When a free-standing 0.8 nm diameter [100] nanowire of Al3Sc (Pm-3m) (12 atoms per repeat, as Al9Sc3, 300 K, current along the wire) is calculated with RPBE on rescaled r2SCAN geometries (remark: not checked against measurements), the ballistic conductance is 5.07 G₀, the ballistic conductance per unit cross-sectional area is 0.765 ×10¹⁵ S/m², the Sharvin conductance per unit area relative to the bulk value is 1.33 and the bulk-normalized conductivity (CRTA, same τ as bulk) is 0.476.